Crystal & Symmetry & Case & Theory & Remark & Result \\
\hline
orthorhombic ordered Hf$_{0.5}$Zr$_{0.5}$O$_2$ & No. 65 & C interstitial ($\mathrm{C_{i}}$) & DD-RSH-CAM & a lower state may be missing; a further charge may be stable; this method missed its lab check & maximum stable charge state, q$_{max}$ 4 e; minimum stable charge q$_{min}$ -2 e \\
two-atom system of uncharged Cl and Mn in free space & - & lowest-lying state found, unrestricted orbitals & scalar-relativistic ωB97M-V & unlike r2SCAN's & N$_α$ − N$_β$ at R = 1.8 Å 4 \\
clean (110) surface of tungsten & - & reaction [CH2O]* + HfCp2Me2 → Me* + [CH2O]Hf(C5H5)2Me* (HfCp2Me2 = bis(cyclopentadienyl)dimethylhafnium) at a full inhibitor layer of trimethoxy(propyl)silane (bound by Si(nPr)(OMe)3 → SiC5H13O2* + CH2O* + ½ H2; 2.0 per nm²), supercell area of 1.48 nm² & r2SCAN+rVV10 & not checked against measurements; an unconfirmed saddle & transition-state energy referenced to the reactants at infinite separation 0.69 eV; activation energy from the adsorbed state 1.50 eV \\
amorphous Si4O5N2 & - & one triplet O2 molecule, at one cell's lowest site, centred 2.97 Å from the nearest atom of the undisturbed glass, closest contact O to O 2.94 Å & PBE0-D3(BJ) on r2SCAN+rVV10 geometries & not checked against measurements; a learned potential made the glass; the search can miss sites where the gas takes an electron or reacts & E$_{sol}$ (vs. free gas, < 0 if bound) -0.23 eV \\
coincidence interface of tetragonal WSi2(110) with N-terminated TiN(111) & - & 4:9 heterointerface supercell, azimuthal angle 0.2°, misfit strain of 1.2% and 0.4% accommodated in TiN & DFT (PBEsol) & not checked against measurements; an idealized interface; a lower structure may exist; its electronic or magnetic state is unsure & work of separation on the WSi$_2$ side of the interface, with the WSi$_2$ interfacial layer left behind 4.84 J m-2 \\
α-quartz SiO$_2$ & No. 154 & substitutional Sc on the Si site (ScSi), charge 0, spin 1/2, about C1 symmetry, nucleus: Sc with 4 O at 1.89 to 2.11 Å, part of the defect, 2.11 Å from the atom with the most spin & PBEsol on HSE06 geometries & HSE06, which gave the structure, may spread the hole too far & Voronoi spin population of the atom -0.018 electrons \\
two-atom system of uncharged Se and Kr in free space & - & most stable electronic state found, E = 0 for the dissociated atoms & scalar-relativistic LDA & not checked against measurements & interaction energy at a separation of 3.5 Å -0.093 eV \\
PH$_3$ on the bare surface of amorphous InGaZnO$_4$ & - & non-dissociative adsorption, θ = 0.86 nm⁻² & ωB97M-V//r2SCAN+rVV10 & not checked against measurements; one small patch, and a learned potential made the glass & electronic adsorption energy ΔE$_{ads}$, exothermic negative -1.10 eV \\
I⁻ + LaI(OH)⁺ ion-pair channel of gas-phase LaI$_2$(OH) under electron impact & - & - & B2GP-PLYP-D3(BJ)//ωB97X-D3(BJ) & not checked against measurements & E$_{th}$ (thermochemical, 0 K) 6.51 eV \\
CO-precovered Ru(0001) (9.8 CO per nm²) with adsorbed HCO & - & A = 1.02 nm² & rev-vdW-DF2 & this method missed its lab check on clean surfaces; an adsorbed state may be short-lived & change in adsorption energy relative to the clean surface (positive = weaker binding) 0.17 eV \\
Si$_3$N$_4$ (amorphous, 4.3 F and 4.3 NH per nm² of surface) & - & reaction N-H* + SiMe3(NMe2) → N-SiMe3* + HNMe2 (SiMe3(NMe2) = (dimethylamino)trimethylsilane), supercell area of 1.16 nm² & rev-vdW-DF2//r2SCAN+rVV10 & r2SCAN+rVV10 missed its lab check on barriers; its edge-sharing tetrahedra may be unusually reactive; one patch of a glass that a learned potential made; the slab has a lower form & activation energy from the adsorbed state 1.09 eV; transition-state energy referenced to the reactants at infinite separation 0.39 eV \\
clean AlN(0001)-2×2 with Al adatoms & - & reaction NH3(g) → NH2* + H* (dissociative adsorption; NH2 goes to the Al rest atom and H to the Al adatom) at an adatom and the nearest rest atom (bare Al and bare Al), 1.00 nm² cell & HSE06-D3(BJ)//r2SCAN+rVV10 & not checked against measurements & E$_{ads}$ before reaction (negative = bound) -2.20 eV; reaction energy ΔE (separated reactants → product) -2.10 eV \\
Ga$_2$O$_3$ with an amorphous structure & - & Ga atom (bonded to 6 O at 1.89 to 2.23 Å), quenched structure 2, no defects & r2SCAN meta-GGA & such values missed their lab check; a learned potential made the glass & ⁷¹Ga C_Q 17.2 MHz; EFG asymmetry parameter η 0.78 \\
thermal ALD of Mo on Mo(111) from MoCl5, then H2O & - & doses: 10 Pa for 2 s then 100 Pa for 10 s, with 5 s purges & a mean-field microkinetic model on RPBE//rev-vdW-DF2 (worse than guessing on published processes) & this model missed its lab check; saturation is unsure, as dense layers rebuild the surface; etching; that may be false, as this functional puts deposition too far uphill; etching may be this functional's error & net growth per cycle of molybdenum at a deposition temperature of 200 °C -3.0 atoms/nm²; net growth per cycle of molybdenum at a deposition temperature of 300 °C -4.8 atoms/nm²; net growth per cycle of molybdenum at a deposition temperature of 400 °C -140 atoms/nm² \\
amorphous gallium zinc oxide with an atomic Ga:Zn ratio of 1:2 & - & 18 non-hydroxyl O atoms (those within 4 Å of the defect) at an O vacancy holding two H (charge +2; as one H on metal and a hydroxyl; the missing O was bonded to 1 Ga and 3 Zn; nearest metals Ga at 1.9 Å, Zn at 1.9 Å, Zn at 2.1 Å, Zn at 2.8 Å and Zn at 3.3 Å) & r2SCAN meta-GGA & not checked against measurements; a learned potential made the glass; without the cell's charged background, about 0.2 eV higher per unit of positive charge & mean initial-state chemical shift in O 1s binding energy with respect to the same sites in the defect-free host 0.11 eV \\
H atom loss from gaseous BHFCl to form BFCl & - & - & B2GP-PLYP-D3(BJ)//ωB97X-D3(BJ) & not checked against measurements & bond cleavage energy at 0 K 4.45 eV \\
L21 Cu$_2$TiAl & - & - & LAK & not checked against measurements & Fermi surface area (both spin channels included) 26.5 Å⁻²; mean Fermi velocity v$_F$ 5.63 ×10⁵ m/s; electronic density of states at the Fermi energy, N(E$_F$) 0.391 states/(eV atom) \\
the reaction Hacac* → acac* + H* on Al/Ir-terminated IrAl(110) & - & Hacac: acetylacetone (enol), acac: acetylacetonate & rev-vdW-DF2 & this method missed its lab check & activation energy (E$_a$) relative to the adsorbed reactant state 0.27 eV; apparent activation energy relative to the gas-phase reactant -1.25 eV \\
gas-phase dissociation Pt(MeCp)Me3⁺ → Pt(MeCp)Me2 + CH3⁺ & - & - & ωB97M-V//ωB97X-D3(BJ) & not checked against measurements & ΔE$_{diss}$(0 K) 4.41 eV \\
added K atom in a-Si:H (H content 10 at.%) & - & E$_F$ − E$_{VBM}$ = E$_g$/2 & DD-PBE0 on r2SCAN geometries & not checked against measurements; a learned potential made the glass & preferred charge state 1 e \\
two-atom system of uncharged He and Nb in free space & - & lowest-lying state found, unrestricted orbitals & scalar-relativistic r2SCAN & - & ⟨S²⟩(R = 2.2 Å) 8.75 \\
a-HfO$_2$ with a surface OH coverage of 6.7 per nm² & - & reaction [C2H2N3]* + Hf(NMe2)4 → NMe2* + [C2H2N3]Hf(NMe2)3* (Hf(NMe2)4 = tetrakis(dimethylamido)hafnium) at a full inhibitor layer of 1,2,4-triazole (bound by triazole + OH* → C2H2N3* + H2O; 4.2 per nm²), lateral cell area 1.19 nm², under 10 Pa of gas & transition-state theory on HSE06-D3(BJ)//r2SCAN+rVV10 & not checked against measurements; an unconfirmed saddle; one patch of a glass that a learned potential made; the product can fall back, so it assumes a further step that takes 1 s; with estimated vibrations & log10 of the net rate per site in s⁻¹ at 150 °C, for this reaction in the absence of competing ones -10.1; log10 of the net rate per site in s⁻¹ at 250 °C, for this reaction in the absence of competing ones -12.2; log10 of the net rate per site in s⁻¹ at 350 °C, for this reaction in the absence of competing ones -13.6 \\
N$_2$H$_4$* on N/Ti-terminated TiN(100) & - & - & detailed balance with unit sticking on r2SCAN+rVV10//rev-vdW-DF2 & the same calculation in rev-vdW-DF2 missed its lab check on binding energies & lg(k$_{des}$/s⁻¹) at T = 200 °C 5.2; lg(k$_{des}$/s⁻¹) at T = 300 °C 7.2; lg(k$_{des}$/s⁻¹) at T = 400 °C 8.6 \\
In on Sn's site beside a vacancy of S in free-standing monolayer 1T-SnS2 & - & - & r2SCAN+rVV10 & not checked against measurements & formation energy when neutral (from solid In, α-Sn and α-S) 1.48 eV \\